DFT results

In$_{27}$As$_{26}$I in F$\bar{4}$3m / PBEsol / modulus of elasticity in shear: 20 GPa / Young's modulus of elasticity: 52 GPa
K$_6$Li$_5$TlBa$_5$Zn$_6$GeF$_{36}$ in Cm / r²SCAN / ρ$_{calc}$: 4.73 g cm⁻³ / decomposition energy (negative if stable): 29 meV atom⁻¹ / crystal binding energy relative to isolated atoms: 4.32 eV atom⁻¹
Zr2In2C in P-3m1 / r²SCAN / enthalpy of formation: -0.64 eV atom⁻¹
Pd$_8$CuAg$_5$Hg$_2$ in C2/m / r²SCAN-L / enthalpy of formation: -0.08 eV atom⁻¹
Ca3Ni2V(P2O7)3 in P-1 / r²SCAN+U (remark: the magnetic order is undecided) / total magnetic moment per atom: 0.03 μ_B/atom
NbVO$_4$ in P2$_1$/c / r²SCAN+U / enthalpy of formation: -2.81 eV atom⁻¹
Zn$_{16}$Sn$_{15}$TeO$_{48}$ in P1 / r²SCANh / theoretical electronic band gap: 1.69 eV
Cd$_4$SiS$_4$Cl$_4$ in F$\bar{4}$3m / r²SCAN+rVV10 / total magnetic moment per atom: 0.00 μ_B/atom
Li$_2$H$_3$IO$_6$ in Cm / r²SCAN+D4 / enthalpy of formation: -1.15 eV atom⁻¹
Ag15Al7Cm[BO3(OH)](BO4)7 in P1 / r²SCAN (remark: the magnetic order is undecided) / largest local moment: 6.15 Bohr magnetons / saturation magnetization: 0.12 T / energy change from FM to the most stable non-FM ordering: 0.0 meV per magnetic atom
Y7HfB16 in P6/mmm / r²SCAN / ρ$_{calc}$: 5.69 g cm⁻³ / decomposition energy (negative if stable): 18 meV atom⁻¹ / crystal binding energy relative to isolated atoms: 6.26 eV atom⁻¹ / D(E$_F$): 0.28 per eV per atom
AgHg$_4$Cd$_6$InTe$_6$Se$_6$ in P1, no spin / r²SCAN+rVV10 / bulk modulus: 46 GPa